Calculated properties

| Crystal | Space group | Case | Functional | Remark | Result |
|---|---|---|---|---|---|
| Rh | Fm-3m | random distribution of Ge on the Rh sublattice, c = 12.0/100 per lattice site | PBEsol | - | root-mean-square displacement of the atoms from their lattice sites 0.08 Å; largest principal strain against the perfect crystal at equal volume (in any cell, uncertain by up to 2 points) 0.5 % |
| (0001) surface of β-Si3N4 with NH2 and NH coverages of 6.0 and 6.0 nm⁻² | - | C atom (in C4H13N2Si; bonded to 2 H, N and C; one of 2 alike) of the adsorbed product of the step N-SiH2(NEt2)* + NH2 → N-SiH(NH2)(NEt2)* + H (earlier: SiH2(NEt2)2 binds at N-H and loses NEt2 as HNEt2), areal coverage of 0.67 per square nanometer | HSE06 ΔSCF on r²SCAN+rVV10 geometries | its lab check passed, but had no case like this; the product may have lower forms | core-level C 1s binding energy (from the vacuum level of the adsorbate-free surface, calibrated to one measured line) 289.97 eV |
| non-crystalline In–Ga–Zn oxide with [In]:[Ga]:[Zn] = 10:1:1 | - | In atom (bonded to 6 O; 3.88 Å from the defect) at interstitial H (charge -1; as H on metal; nearest metals In at 1.7 Å, In at 2.0 Å, In at 3.1 Å, In at 3.5 Å and Ga at 3.7 Å) | LAK on r²SCAN geometries | such values missed their lab check, which had only other elements; a learned potential made the glass; usually not the lowest form at this charge | quadrupole coupling C_Q of ¹¹⁵In 175 MHz |
| fragmentation of adsorbed COOH into CO and OH adspecies on Al-terminated NiAl(100) | - | - | r²SCAN+rVV10//rev-vdW-DF2 | not checked against measurements | reaction energy (each species adsorbed separately) -1.48 eV |